First-principles data

Formula, Case, Method, Average Z*_Born(Be) [e], Average Z*_Born(Hf) [e], Average Z*_Born(Zr) [e], Average Z*_Born(O) [e]
polar orthorhombic (Pca21) Hf0.5Zr0.5O2 with Be on 3.12% of the cation sites and compensating vacancies on 1.56% of the O sites, "(111) film at 0% biaxial strain, one quasi-random Zr16Hf15BeO63 cell", r2SCAN+rVV10, 1.97, 5.22, 5.29, -2.62